Relaxed structures from a DFT study of interstitial H near the interface of HfO2 on Si(001)

They can include metastable forms and reference structures, such as a clean host or a free molecule. Learned potentials proposed many of the starting structures, and made any amorphous part.

A periodic cell (H9Hf78O180Si208, charge -1), relaxed in HSE06:
475
Lattice="10.8885 10.8885 0 -10.8885 10.8885 0 -0.3885 -0.5417 31.6355" pbc="T T T"
O 1.439 9.453 0.145
O 6.56 9.646 0.06
O 1.411 20.301 0.156
O -4.217 9.767 0.286
O 1.239 15.09 0.277
O 1.195 4.182 0.389
Si 7.683 8.435 0.431
Si -3.18 8.499 0.437
Si 0.196 10.498 0.384
Si 0.216 21.395 0.395
Si 2.415 13.976 0.541
Si 2.413 3.111 0.627
Si 5.51 10.83 0.576
Si 0.018 16.13 0.626
Si -4.998 4.987 0.713
Si -0.022 5.229 0.675
Si -8.362 8.346 0.701
Si 2.466 8.3 0.699
Si -5.201 11.014 0.68
Si 7.521 14.106 0.796
Si -4.961 15.828 0.767
Si -3.278 14.115 0.874
Si 1.251 1.344 1.715
Si 9.399 9.509 1.719
Si 1.243 12.241 1.684
Si -1.458 9.502 1.759
Si -4.15 6.843 1.868
Si 6.734 6.822 1.91
Si 3.996 9.572 1.908
Si -6.842 9.684 1.86
Si 4.026 15.001 1.903
Si 1.232 17.71 1.911
Si -1.551 4.088 1.997
Si 4.05 4.109 1.967
Si 1.193 6.806 1.952
Si 6.66 12.295 1.986
Si -1.484 15.028 2.028
Si -4.121 12.379 2.169
Si -0.124 2.645 3.186
Si -5.556 8.206 3.202
Si -0.178 8.181 3.249
Si 5.33 8.163 3.249
Si 8.116 10.895 3.183
Si -8.287 10.96 3.206
Si 2.582 10.951 3.188
Si -0.092 13.548 3.196
Si 2.644 16.37 3.24
Si -0.177 19.072 3.206
Si -2.825 5.536 3.321
Si 2.644 5.484 3.264
Si -2.708 10.89 3.257
Si 5.261 13.604 3.328
Si -5.607 13.641 3.424
Si -2.787 16.444 3.354
Si 1.248 4.059 4.538
Si -9.672 9.563 4.533
Si 1.27 14.955 4.543
Si -1.465 1.341 4.599
Si -4.228 4.122 4.607
Si 3.957 6.844 4.639
Si -6.922 6.86 4.593
Si -4.158 9.539 4.556
Si 6.721 9.544 4.55
Si 1.218 9.566 4.556
Si -1.413 12.244 4.637
Si 3.908 12.247 4.645
Si -1.466 6.844 4.677
Si -6.975 12.25 4.678
Si -4.198 15.045 4.659
Si -1.441 17.761 4.687
Si -2.853 2.723 5.925
Si -0.093 5.424 5.937
Si -8.322 8.193 5.921
Si 2.567 8.2 5.944
Si -5.55 10.869 5.936
Si 5.329 10.875 5.925
Si -2.831 13.616 5.947
Si -0.08 16.319 5.938
Si -0.126 -0.01 5.958
Si 2.56 2.741 5.986
Si -5.59 5.473 5.964
Si 5.309 5.483 6.006
Si -2.858 8.197 5.98
Si 8.038 8.216 5.98
Si -0.101 10.885 5.994
Si 2.576 13.628 5.98
Si 1.208 1.364 7.314
Si -1.483 4.077 7.277
Si 3.94 4.095 7.335
Si -4.219 6.825 7.309
Si 1.236 6.801 7.312
Si 6.68 6.847 7.326
Si -6.936 9.52 7.28
Si -1.494 9.538 7.338
Si 3.956 9.53 7.29
Si 9.395 9.546 7.341
Si -4.209 12.247 7.302
Si 6.67 12.248 7.295
Si 1.233 12.26 7.333
Si -1.468 14.976 7.29
Si 3.944 14.987 7.325
Si 1.247 17.691 7.311
Si -2.847 5.443 8.62
Si -8.301 10.881 8.627
Si 2.6 10.886 8.645
Si -2.839 16.341 8.63
Si -0.153 2.72 8.661
Si 2.581 5.446 8.7
Si -0.148 8.147 8.672
Si -5.604 8.156 8.659
Si 5.289 8.17 8.671
Si -2.869 10.887 8.691
Si 8.015 10.892 8.688
Si -5.582 13.596 8.667
Si -0.14 13.615 8.67
Si 5.305 13.601 8.663
Si 2.585 16.332 8.699
Si -0.145 19.036 8.669
Si -1.506 1.373 10.022
Si -4.204 4.097 9.976
Si 1.203 4.063 10.036
Si -6.928 6.794 10.044
Si -1.513 6.773 10.021
Si 3.959 6.799 10.045
Si -9.65 9.519 9.988
Si -4.263 9.513 10.026
Si 1.239 9.519 9.99
Si 6.63 9.521 10.036
Si -6.974 12.227 10.009
Si 3.923 12.236 10.019
Si -1.499 12.262 10.022
Si -4.203 14.989 9.978
Si 1.208 14.957 10.048
Si -1.503 17.666 10.031
Si -0.117 0 11.334
Si -2.861 2.759 11.347
Si -0.117 10.886 11.338
Si -2.853 13.652 11.348
Si 2.559 2.683 11.389
Si -5.567 5.4 11.377
Si -0.158 5.417 11.398
Si 5.319 5.404 11.378
Si -2.93 8.096 11.356
Si 7.963 8.1 11.361
Si -8.312 8.159 11.364
Si 2.574 8.161 11.369
Si -5.645 10.866 11.382
Si 5.247 10.872 11.39
Si 2.56 13.573 11.399
Si -0.15 16.311 11.415
Si -1.526 9.497 12.579
Si 9.368 9.501 12.58
Si -4.294 12.329 12.619
Si 6.598 12.326 12.631
Si 3.95 4.033 12.717
Si 1.248 6.767 12.711
Si 3.955 14.921 12.72
Si 1.26 17.664 12.726
Si 1.204 1.33 12.781
Si -1.518 4.066 12.78
Si -4.253 6.731 12.797
Si 6.638 6.733 12.799
Si -6.997 9.492 12.777
Si 3.893 9.498 12.778
Si 1.204 12.215 12.787
Si -1.515 14.958 12.796
Si -2.907 10.927 13.795
Si 7.99 10.926 13.804
Si -0.202 8.134 13.937
Si -0.19 19.04 13.944
Si -0.132 2.727 14.148
Si 2.634 5.399 14.079
Si -5.674 8.075 14.123
Si 5.217 8.084 14.12
Si -5.601 13.591 14.127
Si 5.274 13.577 14.132
Si 2.654 16.288 14.09
Si -2.893 5.359 14.193
Si -8.337 10.861 14.174
Si 2.544 10.852 14.182
Si -0.129 13.606 14.159
Si -2.894 16.257 14.208
Si -4.229 9.588 15.131
Si 6.674 9.582 15.137
Si -1.647 1.323 15.28
Si -1.667 12.211 15.282
Si -1.429 6.755 15.387
Si -9.763 9.424 15.404
Si 1.116 9.402 15.398
Si -1.416 17.658 15.388
Si 1.29 4.079 15.499
Si -6.917 12.191 15.529
Si 3.965 12.176 15.549
Si 1.31 14.963 15.5
Si -4.293 4.013 15.597
Si -6.964 6.713 15.623
Si 3.909 6.719 15.591
Si -4.303 14.923 15.619
Si -2.816 8.313 16.397
Si 8.114 8.342 16.416
Si -0.585 10.573 16.497
Si 10.337 10.612 16.534
Si 1.973 7.6 16.626
Si 1.974 18.497 16.617
Si 0.315 5.849 16.704
Si 5.543 10.846 16.742
Si -5.356 10.856 16.736
Si 0.331 16.738 16.684
Si -3.227 13.168 16.779
Si 7.672 13.158 16.767
Si 2.895 2.939 16.853
Si 2.905 13.824 16.879
Si 5.09 5.219 17.088
O -1.73 9.451 17.146
Si 5.131 16.069 17.092
O 9.179 9.499 17.163
O -3.942 7.636 17.313
O 7.006 7.663 17.338
O -4.26 11.969 17.288
O 6.634 11.969 17.299
O 3.961 4.047 17.479
O 4.018 14.887 17.544
O -0.297 0.434 17.996
H -2.523 2.804 17.963
H 2.191 8.031 18.024
O -5.919 9.88 17.952
O 4.983 9.867 17.954
O -0.305 11.252 17.97
H -2.505 13.679 17.965
H 2.146 18.934 18.018
O -0.079 5.397 18.207
O -8.527 13.101 18.212
O -0.029 16.267 18.185
O 2.361 13.152 18.268
O -5.174 5.727 18.533
O 5.619 5.851 18.499
Hf -4.952 7.898 19.038
Hf 5.951 7.96 19.031
Hf -1.641 10.123 19.233
Hf 9.22 10.219 19.247
O -3.196 8.912 19.398
O 7.693 8.982 19.418
Hf 0.969 12.211 19.414
Hf 1.024 1.38 19.457
O -7.065 7.782 19.52
O 1.648 10.221 19.496
O -9.236 10.261 19.475
O 3.869 7.83 19.6
Hf -7.27 9.922 19.668
Hf 3.644 9.922 19.691
O -0.361 13.644 19.735
O -4.939 14.184 19.676
O -0.282 2.825 19.794
O -2.409 6.088 19.818
O -2.805 11.653 19.838
O -2.319 17.014 19.805
Hf -0.829 4.805 19.941
O 8.07 11.744 19.881
Hf -0.828 15.678 19.903
O 4.328 11.862 19.958
O 5.942 13.844 20.009
O -6.382 11.81 20.07
O -0.768 8.627 20.219
Hf 3.921 13.95 20.196
O -0.787 19.61 20.196
Hf -6.783 13.994 20.297
Hf -4.123 4.855 20.449
O 2.415 15.331 20.411
O 2.559 4.433 20.511
Hf -4.077 15.836 20.477
O -2.416 3.708 20.63
O -5.484 9.434 20.554
O 5.434 9.634 20.632
O -2.416 14.616 20.647
O -0.407 0.344 20.746
O 6.509 7.094 20.745
O -0.422 11.172 20.71
Hf -4.535 11.28 20.845
Hf 6.241 11.634 20.803
O -4.417 7.123 20.859
O -8.686 12.795 21.036
O 2.04 12.762 21.032
O 4.741 15.857 21.004
Hf 3.136 17.316 20.992
Hf -2.456 7.734 21.143
Hf -2.495 18.72 21.128
O 4.83 5.005 21.194
Hf 3.342 6.528 21.17
Hf -1.733 12.823 21.299
Hf -1.727 1.943 21.377
Hf -10.093 9.509 21.429
Hf 0.828 9.484 21.43
O 0.352 5.215 21.475
O 0.292 16.079 21.475
O 1.411 18.448 21.495
O 1.499 7.559 21.597
O -8.008 10.042 21.589
O 2.884 10.007 21.609
O -3.335 9.751 21.835
O 7.515 9.931 21.903
O -3.683 12.684 22.071
Hf 1.603 3.716 22.223
O 7.261 12.761 22.177
O 3.977 13.683 22.223
Hf 1.571 14.576 22.24
O -6.691 7.407 22.274
O -6.506 13.546 22.29
O -1.779 6.208 22.381
O 4.361 7.617 22.354
O -1.846 17.149 22.355
O -0.242 2.744 22.519
O -4.059 4.856 22.47
O -0.302 13.611 22.512
Hf -5.262 8.643 22.563
O -4.004 15.684 22.555
O -0.799 8.611 22.744
O -5.538 10.89 22.691
O 5.185 11.286 22.658
Hf -7.524 11.684 22.723
Hf 3.144 11.673 22.729
O -0.884 19.504 22.68
Hf 5.642 9.048 22.791
O 2.909 16.176 22.854
Hf 0.057 17.557 22.945
O 3.03 5.265 22.957
Hf 0.139 6.655 22.998
O 7.376 7.952 23.225
O 0.974 10.497 23.248
O -1.712 11.524 23.233
Hf 4.93 15.353 23.195
O -3.442 7.872 23.272
O -10.052 10.402 23.279
Hf -5.864 15.288 23.349
O 9.185 11.624 23.37
O 2.042 2.111 23.559
O 1.937 13.03 23.632
Hf -2.301 9.651 23.66
Hf 8.571 9.724 23.691
Hf 0.212 1.358 24.026
O 0.813 4.923 24.018
Hf -3.112 5.888 24.012
Hf -4.149 12.374 24.02
O 0.745 15.832 23.991
Hf -3.127 16.893 23.979
Hf 0.105 12.263 24.055
Hf 6.7 12.329 24.091
O -7.751 10.401 24.297
O 1.526 18.488 24.254
O -5.228 5.958 24.443
O 1.572 7.571 24.362
O 5.921 14.088 24.362
O 5.653 5.963 24.495
O 6.611 10.301 24.455
O 3.232 10.531 24.462
O -5.815 8.539 24.563
O -4.64 14.152 24.675
O -1.034 6.527 24.801
O 4.929 8.508 24.781
O -4.073 10.531 24.847
O -1.034 17.528 24.788
O -6.123 12.229 24.892
Hf 2.521 16.768 24.864
Hf 2.594 5.769 24.97
O 3.592 15.04 25.032
O 3.699 4.051 25.113
O -2.379 15.347 25.131
O -2.414 4.308 25.172
Hf -9.355 9.445 25.167
Hf 1.568 9.464 25.209
O 0.186 2.749 25.475
O -2.675 12.509 25.548
O 0.179 13.665 25.487
O -1.952 9.455 25.59
Hf -6.161 10.291 25.561
O 5.031 12.178 25.588
Hf -0.446 4.669 25.732
O 8.821 9.544 25.668
O -10.207 11.199 25.743
O 0.658 11.197 25.741
Hf -0.465 15.595 25.722
O 7.895 12.341 25.755
O -3.328 6.886 25.871
Hf 4.729 10.206 25.878
O -3.333 17.854 25.864
Hf -5.298 7.237 26.067
Hf 5.586 7.159 26.16
O -7.303 6.703 26.399
Hf 4.272 13.825 26.419
O 1.31 16.452 26.442
O 1.345 5.459 26.524
O 3.561 6.704 26.505
Hf -1.532 7.626 26.537
O -7.821 9.276 26.511
Hf -6.478 13.567 26.478
Hf -1.56 18.58 26.548
Hf -3.314 14.221 26.615
O 0.263 8.61 26.712
O 2.983 9.365 26.716
O 0.298 19.466 26.735
Hf -3.074 10.828 26.828
Hf -3.192 3.25 26.855
O -4.717 9.139 26.882
O -5.18 15.138 26.91
O 5.833 15.058 26.863
O 6.117 9.113 27.064
Hf 0.431 1.749 27.305
O 2.43 2.62 27.309
O -1.192 3.292 27.319
Hf 7.946 10.718 27.284
O -6.623 11.343 27.324
O -4.428 12.565 27.26
Hf 0.301 12.635 27.3
O 2.39 13.53 27.315
O -1.272 14.196 27.259
O -1.026 5.866 27.471
O -1.086 16.794 27.468
O -1.234 11.272 27.702
O -1.136 0.41 27.845
O 4.357 11.147 27.938
O 7.046 12.563 28.011
Hf 2.157 17.429 28.012
Hf 2.179 6.516 28.098
O 5.97 6.711 28.21
O -4.99 6.824 28.167
O -2.136 8.687 28.178
O 8.851 8.843 28.184
Hf -7.849 9.925 28.423
O -9.566 11.008 28.37
O 1.266 11.019 28.489
Hf -0.281 9.679 28.621
O -3.194 15.091 28.634
O -3.17 4.335 28.683
Hf 2.931 9.816 28.659
O 4.635 13.81 28.706
O 3.536 16.133 28.674
Hf -0.144 20.536 28.661
Hf -5.161 4.904 28.839
O 3.555 5.237 28.793
O -3.836 10.651 28.8
O -6.273 13.726 28.772
O 1.536 8.332 28.919
O -9.141 8.37 28.904
Hf -5.17 15.686 28.886
Hf -0.862 4.508 29.016
Hf -4.27 8.633 28.969
O 0.371 13.77 29.034
Hf -0.996 15.393 28.96
O 0.452 2.856 29.068
O 6.882 10.421 29.12
Hf -5.564 11.77 29.088
Hf 2.35 14.437 29.124
O 1.051 16.153 29.086
Hf 2.448 3.499 29.153
O 1.085 5.24 29.177
Hf 6.288 8.476 29.226
Hf 5.534 12.008 29.24
O -6.115 9.377 29.276
O 4.341 8.648 29.431
H -7.422 11.431 29.515
O 7.481 7.423 30.533
O -3.413 7.584 30.51
O -0.723 10.154 30.503
O 10.245 10.204 30.505
O 2.688 13.271 30.704
O -5.502 4.82 30.776
O -8.179 13.359 30.812
O -5.474 15.658 30.838
O -1.142 5.035 30.914
O 4.695 11.139 30.885
O -1.145 15.918 30.883
H 7.393 13.185 30.985
O -5.688 11.482 31.067
H -3.321 13.172 31.111
H 2.72 7.063 31.189
H 2.788 18.009 31.182
